Calculated properties

an K atom occupying an W site in amorphous WSi₂ (averaged over sites) was studied in r2SCAN (remark: not checked against measurements; a learned potential made the glass; only 2 sites gave a value; sites were chosen for an easy hop of the host's atom), where its barrier to hop into a neighbouring W vacancy equals 1.32 eV. Within PBEsol on r2SCAN geometries, an P atom occupying an W site in amorphous W₂C (averaged over sites) (remark: not checked against measurements; a learned potential made the glass; some hops end in hardly any well; only 2 sites gave a value; sites were chosen for an easy hop of the host's atom) is found to have a barrier to hop into a neighbouring W vacancy of 0.81 eV and an activation energy of the vacancy hop relative to W's own (barrier difference less binding) of 0.94 eV. an K atom occupying an W site in amorphous W₃₆Si₁₄N₅₀ (averaged over sites) was studied in r2SCAN (remark: not checked against measurements; a learned potential made the glass; the glass settled further at some sites; only 1 site gave a value; sites were chosen for an easy hop of the host's atom), where its barrier to hop into a neighbouring W vacancy equals 0.34 eV. Within r2SCAN, vanadium in place of an tungsten atom in amorphous W₃₆Si₁₄N₅₀ (averaged over sites) (remark: not checked against measurements; a learned potential made the glass; sites were chosen for an easy hop of the host's atom) is found to have a barrier to hop into a neighbouring W vacancy of 0.84 eV. Pd on W's site in amorphous W4N (mean over sites) was studied in r2SCAN (remark: not checked against measurements; a learned potential made the glass; sites were chosen for an easy hop of the host's atom), where its barrier to hop into a neighbouring W vacancy equals 0.51 eV.